First-principles data

CrNb2CN2 (Imm2)
functional: GGA-PBEsol
ΔH_f: -0.8 eV atom⁻¹

Cr3Fe2 intermetallic (C2/m)
functional: LDA
remark: doubtful
average DOS within approximately ±0.2 eV of the Fermi level: 1.206 states/eV per atom

titanium nickel silicide (TiNiSi4) (R-3m)
functional: GGA-PBEsol
volume per atom: 15 A^3/atom

Hg2AsI (R3m)
functional: PET-MAD-S 1.6 (machine-learned potential)
lowest Γ-point phonon frequency excluding acoustic modes (imaginary reported as negative): 14.14 cm-1

PbSnSeTe (R3m), Sb substituting for Sn, 1 in 7
functional: PET-OMAD-S (machine-learned potential)
energy of substitution: 0.7 eV

K2NaCl3 (P-3m1), Ba substituting for K, 1 in 8
functional: GGA-PBEsol
computed widest gap in the density of states around E_F: 4.723 eV
computed occupied-unoccupied gap: 0.000 eV

silver iodide (AgI) (F-43m)
functional: PET-OMat-S (machine-learned potential)
compression modulus: 26 GPa
lab value: bulk modulus = 24.3 GPa (zincblende)

Pb2SSe (P3m1), (11-20) surface, 10.4 Å film
functional: TPSS
electron affinity χ: 3.9 eV

Hf2CSi (Imm2), tin dopant on a silicon site, 25% Sn
functional: WC
average DOS within approximately ±0.4 eV of the Fermi level: 0.624 states/eV per atom

scandium aluminum nitride (Sc2AlN3) (P2/m), carbon dopant on a nitrogen site (site 2 of 4), 8.33% C
functional: GGA-PBE
lattice parameter along the a axis: 5.408 Å
b: 3.119 Å
unit cell dimension c: 7.633 Å
average bond length at the dopant site (6 nearest neighbors): 2.200 Å
ΔV_atom/V_atom: 0.961 %

Ni2GeSi (Pmm2), (110) surface, 6.8 Å film
functional: LDA
remark: doubtful: it includes the strain energy of another functional's geometry
γ_surf: 1.3 J m⁻²

niobium molybdenum arsenide (NbMo3As4) (Pm), neutral missing molybdenum atom (site 3 of 3), under -1% of biaxial strain in the (001) plane (on the ordered crystal's own axes), 32-atom cell, from the pure elements
functional: r2SCAN+rVV10
remark: doubtful: it includes the strain energy of another functional's geometry
energy of formation: 0.9 eV